Simulation summary

We ran PBEsol on OsSbS (P2_1/c) and found that its mean atomic volume is 18.4 Å³ per atom.